DFT-r2SCAN predicts that SrZnO<sub>2</sub> (Pnma, #62) has a strongest IR peak position of 319 cm^-1, a maximum IR mode intensity of 504 km/mol, a total IR intensity of 2243 km/mol and an ω<sub>LO</sub>,max of 654 cm^-1.
r²SCAN and HSE06 gives Mn<sub>2</sub>InCr<sub>3</sub>Se<sub>8</sub> (R-3m, #166) an ω<sub>LO</sub>,max of 281 cm^-1.
r²SCAN with spin–orbit coupling predicts that p-type carriers in B1 ZnO has a Seebeck coefficient (1e+18 cm⁻³ doping, 600 K) of 865 μV K⁻¹, a Seebeck coefficient (1e+19 cm⁻³ doping, 600 K) of 667 μV K⁻¹, a Seebeck coefficient (1e+20 cm⁻³ doping, 600 K) of 468 μV K⁻¹ and a Seebeck coefficient (1e+21 cm⁻³ doping, 600 K) of 272 μV K⁻¹.
r²SCAN+rVV10 gives Rb4CdCl6 (R-3c) a Rb RMS displacement per axis at 0 K of 0.056 angstrom, a Cd RMS displacement per axis at 0 K of 0.045 angstrom and a Cl RMS displacement per axis at 0 K of 0.064 angstrom.
DFT-r2SCAN predicts that η-TiNi<sub>3</sub> (P6<sub>3</sub>/mmc, #194) (absolute temperature 300 K) has a median phonon MFP for thermal transport of 20 nm, a median heat-carrier speed of 2.8 km/s and a median heat-carrier lifetime of 8.8 ps.
DFT-r2SCAN gives AgGeSiP<sub>3</sub> (Cm, #8) (remark: without LO-TO splitting) a maximum zone-center phonon frequency (no LO-TO splitting) of 503 cm^-1.
r²SCAN+U predicts that VO<sub>2</sub> (C2/m, #12) has an average V vibrational frequency ω<sub>av</sub> of 326 cm^-1 and an average O vibrational frequency ω<sub>av</sub> of 453 cm^-1.
DFT-r2SCAN gives ZrO2 (Pnma) (at 600 K) a frequency ω at which the normalized cumulative κ<sub>L</sub> of 100 nm grains reaches 50% of 109 cm^-1 and a frequency ω at which the normalized cumulative κ<sub>L</sub> of 100 nm grains reaches 90% of 366 cm^-1.
DFT-r2SCAN gives LaCrS<sub>3</sub> (Pnma, #62) (absolute temperature 300 K) a phononic part of the thermal conductivity of 5.0 W/m-K, a lattice contribution to thermal conductivity in the isotopically pure limit of 5.1 W/m-K, a lattice thermal conductivity at a crystallite size of 100 nm of 3.4 W/m-K, a lattice thermal diffusivity α<sub>L</sub> of 2.6 mm²/s, an isochoric heat capacity per unit volume of 1.90 MJ/(m³ K) and a C<sub>v</sub>-weighted anharmonic phonon linewidth as % of frequency of 0.96.
r²SCAN with spin–orbit coupling predicts that Sr<sub>2</sub>HfS<sub>4</sub> (Pbam, #55) has an intrinsic Seebeck coefficient at 900 K of -259 μV K⁻¹.
r²SCAN+rVV10 and r²SCAN gives Ba2LaGaSe5 (P-1) an effective longitudinal optical phonon frequency of 21 meV.
HSE06 with spin–orbit coupling predicts that p-type carriers in cubic La<sub>2</sub>O<sub>3</sub> (Ia-3, #206) has a Seebeck coefficient (1e+18 cm⁻³ doping, 300 K) of 604 μV K⁻¹, a Seebeck coefficient (1e+19 cm⁻³ doping, 300 K) of 407 μV K⁻¹, a Seebeck coefficient (1e+20 cm⁻³ doping, 300 K) of 220 μV K⁻¹ and a Seebeck coefficient (1e+21 cm⁻³ doping, 300 K) of 84 μV K⁻¹.